Compound & Space group & Theory & Result \\
\hline
YAlAs2 & No. 31 & r2SCAN+rVV10 & crystal density 4.57 g/cm^3; cohesive energy 4.66 eV per atom; Fermi-level density of states 0.053 per eV per atom \\
ScOsO4 & No. 18 & r2SCAN meta-GGA & ΔHf -2.24 eV per atom \\